{"formula": "NiCl(H2O)5²⁺ (aq)", "case": "octahedral, doublet", "xc": "B3LYP-D4/C-PCM with 12 explicit outer waters", "mean Ni–Cl bond distance [Å]": 2.204, "average Ni–O_w bond distance [Å]": 2.007, "H-bond count with outer waters (solute as donor)": 10, "no. of H-bonds accepted from outer H₂O": 2}